Computed values

| Crystal | Space group | Theory | Small-sphere absorption in water over the 400–700 nm range [μm²/μm³] | Small-sphere absorption in water over the 700–1350 nm range [μm²/μm³] |
|---|---|---|---|---|
| Ca2YPt3 | Cmmm | r²SCAN | 30 | 4.6 |
| LuMn₆Ge₆ | P6/mmm | r²SCAN | 12 | 4.0 |
| FePd₃ | I4/mmm | r²SCAN | 12 | 3.4 |
| Sc₆NiPt₅ | Cmmm | r²SCAN | 30 | 6.3 |
| Au₂GeTe | R3̄m | r²SCAN | 12 | 2.3 |
| Mg3Rh3Ga | Cmmm | r²SCAN | 21 | 7.5 |
| Nb₅Sn₂Ge | I4/mcm | r²SCAN | 13 | 4.6 |
| Sc₃Pt₄Sn₄ | Immm | r²SCAN | 13 | 3.9 |
| Mg6ZnIn2 | P-62m | r²SCAN | 6.6 | 2.0 |
| CaAu₄Al | Cmcm | r²SCAN | 23 | 2.5 |
| MgGaAl4 | Cmmm | r²SCAN | 3.2 | 1.3 |
| Mg₂RhAg | P4/mmm | r²SCAN | 22 | 4.2 |
| Au₃Bi | Pmmn | r²SCAN | 14 | 4.1 |
| La₃RhTe₂ | I4/mmm | r²SCAN+rVV10 | 7.4 | 10 |
| Sr₂InBiP | P2₁/m | r²SCAN+rVV10 | 11 | 4.3 |
| Ti₃Ni₄Al | P4/mmm | r²SCAN | 11 | 8.5 |
| Y₈Si₁₁ | Imm2 | r²SCAN | 15 | 4.6 |
| Ba2NiAu | Amm2 | r²SCAN | 25 | 6.9 |
| CaCu₈P₄ | I4/m | r²SCAN | 13 | 8.1 |
| NbV₂Si₆ | C222 | r²SCAN | 8.2 | 2.9 |
| Zr₂Co | C2/m | r²SCAN | 12 | 4.0 |
| Y₂PtAuIn₄ | Amm2 | r²SCAN | 14 | 3.9 |
| TiNi₂Si₃ | I4/mmm | r²SCAN | 11 | 4.1 |
| Ni₃PtSi₄ | Pm | r²SCAN | 13 | 7.2 |
| gamma′-NbCo₃ | - | r²SCAN | 6.3 | 1.9 |
| Mg₄NiAg₂ | R3̄m | r²SCAN | 17 | 3.6 |
| SrAu₂Si₂ | P4/nmm | r²SCAN | 22 | 6.7 |
| Ta₄W₃Ru | Pmmm | r²SCAN | 12 | 4.2 |
| MoMnB₂ | Amm2 | r²SCAN | 13 | 3.8 |
| MgRuZn | Imma | r²SCAN | 16 | 6.6 |
| KIrP | P4/nmm | r²SCAN+rVV10 | 16 | 14 |
| YScGe | P6̄2m | r²SCAN | 14 | 4.5 |